Computed values

Compound	Symmetry	Case	Theory	Remark	Result
silver manganese oxide (AgMnO2)	C2/m	-	r²SCAN	not the ground state	max. atomic spin moment m_s 3.474 Bohr magnetons
hafnium zinc nitride (Hf2ZnN)	-	film with its surfaces parallel to the (11-20) planes, thickness: approx. 10 Å, indexing: ordered cell, substitution: Mn for outermost Zn	HSE03	-	max. atomic spin moment m_s 4.210 Bohr magnetons
FeCu3Sb4Te4	Pm	-	HSE06	not the ground state	max. atomic spin moment m_s 2.951 Bohr magnetons; alloy formation enthalpy from the Pnma parent compounds CuSbTe and FeSbTe -2.664 meV per atom
Ti4Cr2C3N3	P3m1	-	HSE06	-	max. atomic spin moment m_s 2.460 Bohr magnetons
pyrite cobalt disulfide	-	(0 0 1) slab, 5.4 Å thick layer	HSEsol	-	max. atomic spin moment m_s 0.983 Bohr magnetons
MnB2TiO6	R-3	-	AK13	-	max. atomic spin moment m_s 4.664 Bohr magnetons
KNaSmNbO5	P4/nmm	(1 0 0) slab, 5.6 Å thick layer	r²SCAN	-	max. atomic spin moment m_s 4.858 Bohr magnetons
iron tetrachloride	Cmmm	-	rVV10	-	max. atomic spin moment m_s 1.661 Bohr magnetons
Rb2VCl3F	Immm	(1 0 0) slab, 10.5 Å thick layer	PBEsol	not the ground state	max. atomic spin moment m_s 2.304 Bohr magnetons
manganese cobalt oxide (MnCoO4)	C2/m	2D sheet, 2-layer slab	HISS	-	max. atomic spin moment m_s 2.829 Bohr magnetons
Fe2PtPdNi2	P4/mmm	-	HISS	doubtful: the cells may be in different spin or electronic states, so their differences needn't come from the stated change	max. atomic spin moment m_s 3.381 Bohr magnetons
2H delafossite silver aluminate	-	substitutional vanadium on the Ag site, 1 out of 8	r²SCAN	doubtful	max. atomic spin moment m_s 2.349 Bohr magnetons
IrIn2BiO8	Cmmm	-	mBEEF	not the ground state	max. atomic spin moment m_s 1.099 Bohr magnetons
barium molybdenum fluoride (BaMoF6)	R-3	(11-20) slab, 15.9 Å thick layer	HSE06	-	max. atomic spin moment m_s 1.279 Bohr magnetons
sodium strontium ruthenium oxide (NaSr2RuO6)	P21/c	neutral Na-on-Ru antisite defect, supercell of 40 atoms	r²SCAN	doubtful	max. atomic spin moment m_s 0.733 Bohr magnetons
Li-aegirine (LiFeSi2O6)	C2/c	-	HSE06	not the ground state	max. atomic spin moment m_s 4.157 Bohr magnetons
sodium praseodymium titanium oxide (NaPrTiO4)	P4/nmm	-	HISS	-	max. atomic spin moment m_s 1.863 Bohr magnetons
scandium vanadium chromium oxide (ScVCr2O6)	R3	-	r2SCAN+rVV10	-	max. atomic spin moment m_s 2.515 Bohr magnetons
intermetallic Mg2FeGa3	Cmcm	(1 1 0) slab, 9.0 Å thick layer	HSE06	doubtful: the result may have an error that comes from the set-up or the analysis	max. atomic spin moment m_s 2.923 Bohr magnetons
intermetallic Li3CeBi2	P-3m1	-	HSEsol	-	max. atomic spin moment m_s 0.994 Bohr magnetons
BaIrGeO6	P312	(11-20) slab, 5.1 Å thick layer	PBEsol	not the ground state	max. atomic spin moment m_s 0.331 Bohr magnetons
MoZnInF6	P312	(11-20) surface, 8.2 Å film	r²SCAN	-	max. atomic spin moment m_s 1.974 Bohr magnetons
Li2MnTeO6	R3	-	AK13	-	max. atomic spin moment m_s 2.939 Bohr magnetons
BaMgBiF	P4/nmm	Ag substituting for Mg, 1 in 8	r²SCAN	-	max. atomic spin moment m_s 0.112 Bohr magnetons
Cs2TlMnCl6	Fm-3m	-	HSE12s	-	max. atomic spin moment m_s 4.414 Bohr magnetons
MnC2O6	R-3	2D sheet, 4-layer slab	rVV10	-	max. atomic spin moment m_s 2.567 Bohr magnetons
Sr2CuGe2O7	P-421m	(1 0 0) slab, 12.4 Å thick layer	HSE06	-	max. atomic spin moment m_s 0.755 Bohr magnetons
chromium platinum boride (Cr2Pt6B)	Fm-3m	-	PBEsol	-	max. atomic spin moment m_s 3.328 Bohr magnetons; VRH Poisson's ratio 0.379; longitudinal wave velocity of the polycrystalline aggregate 4.395 km/s; isotropic aggregate V_S 1.941 km/s; elastic Debye temperature θ_D 269.5 K
K2V2H3FCl4	Fmmm	-	r²SCAN	-	max. atomic spin moment m_s 1.803 Bohr magnetons
CoAs2O6	P-31m	(10-11) slab, 6.1 Å thick layer	PBEsol	not the ground state	max. atomic spin moment m_s 2.455 Bohr magnetons
calcium iron nitride (Ca3FeN3)	Cmcm	(0 1 0) slab, 9.9 Å thick layer	HSE06	-	max. atomic spin moment m_s 2.542 Bohr magnetons
Co2AsO4Cl	P21/m	-	PBEsol	-	max. atomic spin moment m_s 2.472 Bohr magnetons